* InTa2C (#194): r²SCAN (remark: without LO-TO splitting) highest zone-center phonon frequency 659 cm⁻¹
* CaF2 (Fm-3m): r²SCAN lattice constant a 5.451 Å, density 3.201 g/cm³, mean distance to the nearest neighbour 2.360 Å, mean distance from Ca to its 8 nearest neighbours 2.360 Å [experiment: a = 5.462 Å (fluorite), density 3.18 g/cm³ (CaF2 type)]
* SnMg3SrN4 (#8): r²SCAN lowest optical phonon at the zone centre (negative if imaginary) 63.64 cm⁻¹
* Pt9FeMn2 (#164): PBEsol (remark: without LO-TO splitting) highest zone-center phonon frequency 215 cm⁻¹
* CdPt2Ca2 (#12): HSE06 volume 22.6 Å³ per atom
* V2In (I4/mmm), +3% uniaxial strain along [001]: TM density of states within about 0.2 eV of the Fermi level 0.727 states/eV per atom, mean Fermi velocity 3.425 10⁵ m/s
* GaZnAg2 (#65): BEEF-vdW lowest optical phonon at the zone centre (negative if imaginary) -30.00 cm⁻¹
* PbAlMn2 (#107): PBEsol elastic constant C13 73.57 GPa, elastic constant C33 202.7 GPa, elastic constant C44 52.10 GPa, Poisson's ratio (Hill average) 0.268, longitudinal speed of sound in a polycrystal 4.875 km/s, transverse speed of sound in a polycrystal 2.744 km/s
* In5As4Sb (#160): PBEsol (remark: without LO-TO splitting) highest zone-center phonon frequency 216 cm⁻¹
* AgCu3Al4 (Cmmm): r²SCAN+SOC volume 13.9 Å³ per atom
* CuNiPtHf (#216): HSE06 volume 14.8 Å³ per atom
* B3PAsSb (#156), ε_biax = -2.25% in the (0001) plane: r²SCAN lattice constant a 3.364 Å, lattice constant c 8.504 Å, density 5.181 g/cm³, mean distance to the nearest neighbour 2.024 Å, shortest distance from P to its first shell of neighbours 1.918 Å, longest distance from P to its first shell of neighbours 2.040 Å
* Tl2CaTe4 (#66), in the unit cell of CaIn2Te4: HSE06 computed smallest direct gap 0.590 eV
* Ga6NP5 (Pmm2): GFN1-xTB (tight binding) elastic Debye temperature 382.7 K
* YRuRhAs2 (I-4m2): r²SCAN volume 17.4 Å³ per atom
* IrNbZr2 (#40): r²SCAN electron-phonon coupling constant λ 0.961, electrons' mean free path at 300 K 1.643 nm